Computed values

We ran r2SCAN+U on I6InU (R-3) and found that its mean electron mass is 1.20 m_e.